Calculated properties

According to PBEsol, TiSnO4 (space group Pca21, No. 29) (2/2 superlattice) has a median optical transition energy of 6.067 eV.